DFT results

Compound & Theory & Remark & Adatom migration barrier for hopping in the most favourable direction [eV] \\
\hline
single Co atom adsorbed on a pseudomorphic Ni bilayer on Cu(111) & r2SCAN+rVV10 & not checked against measurements; the added element's arrangement is assumed & 0.076 \\
a single Al adatom on Ru(0001) under 1.5% of biaxial tension & r2SCAN+rVV10 & not checked against measurements & 0.225 \\